Computed values

CoCu3Al (space group I4mm, tetragonal), (110) face, 5.6 Å film
functional: DFT-LDA
density of states within about 0.2 eV of the Fermi level: 0.837 states/eV per atom
spin polarisation near the Fermi level: -48.69 %
largest spin moment on one atom: 1.599 μB

HfTaSe2Te2 (space group P2/m, monoclinic), two-dimensional crystal, 2 layers
functional: HSE06+D3(BJ)
density of states within about 0.2 eV of the Fermi level: 0.372 states/eV per atom

α-dicobalt silicide, (110) face, 5.8 Å film
functional: DFT (PBEsol)
density of states within about 0.2 eV of the Fermi level: 1.115 states/eV per atom
spin polarisation near the Fermi level: -40.83 %
largest spin moment on one atom: 1.072 μB

Ti2NbSn (space group Cmcm, orthorhombic)
functional: DFT-LDA
density of states within about 0.2 eV of the Fermi level: 0.931 states/eV per atom

VSnS2Se2 (space group Pm, monoclinic), two-dimensional crystal, 1 layer
functional: DFT-LDA
density of states within about 0.2 eV of the Fermi level: 0.515 states/eV per atom
spin polarisation near the Fermi level: 52.25 %
largest spin moment on one atom: 0.806 μB

BaRh2GaAs (space group I4mm)
functional: HISS
density of states within about 0.2 eV of the Fermi level: 0.187 states/eV per atom

RuIrO4 (space group Cmmm), (010) surface, 9.5 Å film
functional: DFT (PBEsol)
density of states within about 0.2 eV of the Fermi level: 0.576 states/eV per atom

NbPt2 (space group I4/mmm, tetragonal), (110) face, 9.6 Å film
functional: HSE06 hybrid DFT
density of states within about 0.2 eV of the Fermi level: 0.430 states/eV per atom

TaRuSi (space group P21/m, monoclinic), (010) face, 5.6 Å film
functional: HISS+SOC
density of states within about 0.2 eV of the Fermi level: 0.466 states/eV per atom

Sc2CuGa2 (space group P4/mbm, tetragonal), (100) face, 12.9 Å film
functional: DFT (PBEsol)
density of states within about 0.2 eV of the Fermi level: 0.810 states/eV per atom

TiAu4 (space group I4/m, tetragonal)
functional: DFT-LDA
density of states within about 0.2 eV of the Fermi level: 0.714 states/eV per atom

Sn3Se4 (space group R-3m, rhombohedral)
functional: r2SCAN meta-GGA
density of states within about 0.2 eV of the Fermi level: 0.396 states/eV per atom

In4GeS3 (space group Pmmn, orthorhombic), (001) face, 8.5 Å film
functional: DFT-LDA
density of states within about 0.2 eV of the Fermi level: 0.187 states/eV per atom

Co3Ni (space group Pmmn, orthorhombic)
functional: DFT-LDA
density of states within about 0.2 eV of the Fermi level: 0.690 states/eV per atom
spin polarisation near the Fermi level: -56.70 %
largest spin moment on one atom: 1.685 μB

La3Cu (space group Imm2, orthorhombic)
functional: HISS
density of states within about 0.2 eV of the Fermi level: 0.857 states/eV per atom
mean Fermi velocity: 3.165 10⁵ m/s

Sc5Pd4Zn (space group P4/mmm, tetragonal)
functional: DFT-LDA
density of states within about 0.2 eV of the Fermi level: 0.777 states/eV per atom